a (010)-oriented barium azide surface (space group #11) (4.3 Å film) was studied in r²SCAN, where its surface energy σ equals 0.26 J/m².
Within r²SCAN, calcium replacing yttrium (site 2 of 4) in Y4Sc3InN8 (space group #44) (1 in 8) is found to have a calculated largest energy gap near the Fermi level of 0.864 eV and a calculated energy of the lowest unoccupied state relative to the highest occupied state of 0.000 eV.
a (110)-oriented Ti2V2GaS8 surface (space group #44) (14.5 Å film) was studied in HSE06 (remark: doubtful), where its calculated band gap equals 0.65 eV.
The (110) surface of YScCu (space group I4mm) (7.0 Å film) was studied in SOGGA (remark: doubtful: it includes the strain energy of another functional's geometry), where its surface energy σ equals 1.21 J/m².
Within DD-RSH-CAM, SnPtO4 (space group #10) is found to have a calculated largest energy gap near the Fermi level of 2.573 eV and a calculated energy of the lowest unoccupied state relative to the highest occupied state of 2.573 eV.
Silicon replacing boron in potassium metaborate (space group #167) (1 in 12) was studied in r²SCAN, where its total spin magnetic moment of the cell equals 1 μ_B and its maximum spin magnetic moment on a single atom equals 0.060 μ_B.
InAl4AsSb2P2 (space group #44) was studied in r2SCAN+D3(BJ), where its hole effective mass (harmonic mean over directions) equals 0.317 mₑ.
a (100)-oriented KMnTe2 surface (space group #119) (10.7 Å film) was studied in PBEsol, where its WF equals 3.60 eV.